First-principles data

r²SCAN+rVV10 predicts that a surface O atom (bonded to 3 Al, and to Ga of the adsorbate; 0.1 Å above the adsorbate-free surface's top heavy atom; one of 2 alike) beside reacted GaEt3 (split into C4H10Ga (on Al and O) and C2H5 (on Al)) on bare (0001) surface of α-Al2O3 (at a coverage of 0.73/nm²) (remark: other products may be lower) has a shortest O–Al bond of 1.87 angstrom, a largest bond length d(O–Al) of 2.17 angstrom and an O–Ga bond length to the adsorbate of 1.91 angstrom.